When Cs2CaF4 (space group I4/mmm, #139) is calculated with DFT-r2SCAN, the calculated minimum direct band gap is 7.16 eV.
When the (113) facet of Zr3Ga3Al (space group C2/m, #12) is calculated with DFT-r2SCAN, the work function Φ is 4.33 eV.
We ran DFT-r2SCAN on the (111) facet of TcBe16Sn15As32 (space group P-4, #81) and found that its specific surface energy is 0.87 J m⁻².
We ran DFT-HSE06 on CuGaSeS (space group I212121) and found that its calculated E_gap is 1.74 eV. Experimentally, CuGaSeS (I-42d) has an optical gap of 1.92 eV (temperature not clearly stated, probably 77 K, absorption).
We ran r2SCAN+rVV10 on the (010) surface of Cu2HgIn2S5 (space group Cm) and found that its EA (semi-local DFT) is 4.91 eV and its semilocal ionization energy is 4.98 eV.
We ran r2SCAN+rVV10 on Na2MgSnS4 (space group I-4) and found that its degree of elongation of the equilibrium particle shape is 1, its equilibrium crystal shape (ECS) flatness is 1.04 and its contribution of {001} to the surface area of the equilibrium crystal shape (ECS) is 3 %.
When Ba4Fe4O11 (space group Cmmm, #65) is calculated with DFT-r2SCAN, the ΔH_f is -2.28 eV atom⁻¹.
We ran RPBE on the (131) facet of CaCuSn3 (space group Cmmm, #65) (remark: on (131), N next to Ca, H to Ca and Cu) and found that its dissociative adsorption barrier of gas-phase NH3 (RPBE) is 1.05 eV, its activation barrier E_a for NH3(ads) dissociation calculated with the RPBE functional is 1.71 eV and its RPBE energy of the NH3 dissociation transition state relative to the gas-phase molecule and clean surface is 1.050 eV.